First-principles data

MS-B86bl run on GeBiTe3 (space group P21/m), sheet, 1 layer finished: workfunction = 4.85 eV
PBEsol run on SrSeO3 (space group P21/m), (001) surface, 6.2 Å film finished: computed band gap E_g = 4.47 eV
r²SCAN run on Nb4Ru5Zn intermetallic (space group P4/mmm, No. 123) finished: average volume per atom = 15.3 Å³/atom
MS1 run on ZrPtSSe3 (space group Pm, No. 6) finished: m_h* (harmonic average over directions) = 0.586 m₀